Calculated properties

Crystal	Functional	Longest C-N bond length within the adsorbate [Å]	Longest C-C bond length within the adsorbate [Å]
CH3CH(CH3)NCH2/CoAl(110) with mixed Al/Co termination	rev-vdW-DF2	1.49	1.53